Q: What does rev-vdW-DF2 give for Hf$_2$TiSe$_6$ [No. 12] (-1% strain applied along the [010] axis)?
A: The density of states within about 0.2 eV of the Fermi level is 0.168 states/eV per atom, the energy relative to the unstrained cell is 0.827 meV/atom and the uniaxial stress, positive in tension is -1.035 GPa.

Q: What does TPSS give for YO$_2$ [No. 225] (remark: doubtful: it includes the strain energy of another functional's geometry)?
A: The energy relative to the C2/m structure is 299.2 meV/atom.